DFT results

We ran PET-MAD-S 1.6 (machine-learned potential) on a neutral nitrogen monovacancy in In3NAsSb (Cm, #8) (vs. pure elements, 36 atoms/cell) and found that its formation energy is 0.33 eV. When neutral lithium on the osmium site in LiOsCl6 (lithium osmium chloride) (C2/m, #12) (vs. pure elements, 32 atoms/cell) is calculated with r2SCAN+rVV10 (remark: doubtful), the formation energy is 2.42 eV. We ran MACE-MPA-0 (machine-learned potential) on a neutral Al vacancy (8-fold site) in RuCo2Al3 (P4/mmm) (24-atom cell, from the pure elements) and found that its formation energy is 3.67 eV. We ran WC on a neutral oxygen monovacancy (site 1 of 2) in Li2TaO3 (lithium tantalum oxide) (C2/m, #12) (vs. pure elements, 36 atoms/cell) (remark: doubtful: it includes the strain energy of another functional's geometry) and found that its formation energy is 6.47 eV. When a neutral oxygen monovacancy in Ba2TiRuO6 (barium titanium ruthenium oxide) (I4/mmm, #139) (vs. pure elements, 30 atoms/cell) is calculated with BLYP (remark: doubtful: it includes the strain energy of another functional's geometry), the formation energy is 4.00 eV. We ran DFT (PBEsol) on a neutral selenium monovacancy (next to 3 Co and 1 Fe) in CuFeCo4Se8 (copper iron cobalt selenide) (I-4m2, #119) (vs. pure elements, 28 atoms/cell) (remark: not the ground state) and found that its formation energy is 3.03 eV. When neutral cadmium on the lead site in PbCdSnS3 (lead cadmium tin sulfide) (P3m1, #156) (vs. pure elements, 24 atoms/cell) is calculated with SOGGA, the formation energy is 0.13 eV. We ran PET-OMat-S (machine-learned potential) on neutral niobium on the zirconium site in ZrTiNbN3 (zirconium titanium niobium nitride) (I4mm, #107) (vs. pure elements, 30 atoms/cell) and found that its formation energy is 1.64 eV. When a neutral platinum self-interstitial in IrPtGe (iridium platinum germanide) (F-43m, #216) (vs. pure elements, 24 atoms/cell) is calculated with DFT (PBEsol), the formation energy is 2.10 eV. We ran HSE06+D3(BJ) on a neutral selenium monovacancy (site 3 of 6) in ZrTiSe3Te (Pm, #6) (vs. pure elements, 24 atoms/cell) (remark: doubtful: it includes the strain energy of another functional's geometry) and found that its formation energy is 4.04 eV. When neutral tellurium on the sulfur site in CaScCuS2Te (Cmcm, #63) (vs. pure elements, 36 atoms/cell) is calculated with HSE06 hybrid DFT (remark: doubtful: it includes the strain energy of another functional's geometry), the formation energy is 1.05 eV. We ran r2SCAN meta-GGA on neutral gallium on the tin site in Ba-Ga-Al-Sn compound Ba5Ga2Al3Sn (P-6m2, #187) (vs. pure elements, 44 atoms/cell) and found that its formation energy is 1.47 eV. When a neutral phosphorus monovacancy in indium phosphide (In-rich case, periodic cell with 32 atoms) is calculated with SevenNet-l3i5 (machine-learned potential), the formation energy is 1.72 eV. We ran DFT-LDA on neutral zinc on the nickel site in Sc-Ni-Zn compound ScNi4Zn (F-43m, #216) (vs. pure elements, 24 atoms/cell) (remark: doubtful: it includes the strain energy of another functional's geometry) and found that its formation energy is -0.06 eV. We ran r2SCAN meta-GGA on neutral rhodium on the germanium site (site 1 of 2) in BaCaRh2Ge2 (barium calcium rhodium germanide) (P4mm, #99) (vs. pure elements, 24 atoms/cell) and found that its formation energy is 1.90 eV. When a neutral yttrium monovacancy (next to 3 Sc and 9 Y) in Y-Sc compound Y3Sc2 (R-3m, #166) (Y-rich case, periodic cell with 35 atoms) is calculated with DFT (PBEsol), the formation energy is 1.72 eV. We ran DFT (PBEsol) on a neutral nitrogen self-interstitial in Zr5N5O2 (C2/m, #12) (vs. pure elements, 36 atoms/cell) and found that its formation energy is 2.06 eV. We ran r2SCAN+D4 on neutral copper on the arsenic site in CuAsO4 (C2/c, #15) (vs. pure elements, 36 atoms/cell) and found that its formation energy is 6.33 eV. We ran vdW-DF2 on a neutral carbon monovacancy (site 2 of 3) in Hf4VC5 (hafnium vanadium carbide) (R-3m, #166) (vs. pure elements, 30 atoms/cell) (remark: doubtful: it includes the strain energy of another functional's geometry) and found that its formation energy is 0.07 eV. We ran DFT (PBEsol) on neutral cobalt on the germanium site in dicobalt germanide (P4/nmm, #129) (Co-rich case, periodic cell with 24 atoms) and found that its formation energy is 1.16 eV. When neutral aluminum on the boron site in GaAlBN3 (Cc, #9) (vs. pure elements, 36 atoms/cell) is calculated with DFT (PBEsol), the formation energy is -0.51 eV. We ran DFT-LDA on a neutral silver self-interstitial in Ag-Ga-Sn compound Ag4GaSn (C2/m, #12) (vs. pure elements, 24 atoms/cell) (remark: doubtful: it includes the strain energy of another functional's geometry) and found that its formation energy is 0.28 eV. We ran r2SCAN meta-GGA on the neutral carbon interstitial in La2MnRh4Ge3 (lanthanum manganese rhodium germanide) (P-4m2, #115) (vs. pure elements, 30 atoms/cell) (remark: not the ground state) and found that its formation energy is 1.78 eV. When a neutral gold self-interstitial in Co-Au-In compound CoAuIn3 (P3m1, #156) (vs. pure elements, 30 atoms/cell) is calculated with r2SCAN meta-GGA, the formation energy is 1.25 eV.